Computed values

At the r2SCAN level, CrNiIr2 (Pmmm) shows a N(E$_{F}$) including spin-orbit coupling of 1.10 per eV per atom and an E$_{coh}$ (SOC) of 5.32 eV per atom.
According to r2SCAN, Pd$_{4}$Cu$_{3}$Te (Fmmm, No. 69) has a N(E$_{F}$) including spin-orbit coupling of 0.41 per eV per atom.
According to r²SCAN+rVV10, Sb$_{2}$Se (Cmm2, No. 35) has a N(E$_{F}$) including spin-orbit coupling of 0.35 per eV per atom.
At the r2SCAN level, Hf$_{4}$Co$_{3}$Ru (I4/mmm, No. 139) shows a N(E$_{F}$) including spin-orbit coupling of 0.44 per eV per atom and an E$_{coh}$ (SOC) of 6.02 eV per atom.
At the r2SCAN level, Nb13Au3 (Pmmm) shows a N(E$_{F}$) including spin-orbit coupling of 1.03 per eV per atom.
According to r2SCAN, AuAsSe (P1, No. 1) has a N(E$_{F}$) including spin-orbit coupling of 0.22 per eV per atom.
According to r2SCAN, Mn$_{2}$Fe$_{2}$IrPtAl$_{2}$ (P-4m2, No. 115) has a N(E$_{F}$) including spin-orbit coupling of 0.43 per eV per atom and an E$_{coh}$ (SOC) of 4.77 eV per atom.
At the r2SCAN level, La2Mg4PtAu (Amm2) shows a N(E$_{F}$) including spin-orbit coupling of 0.51 per eV per atom.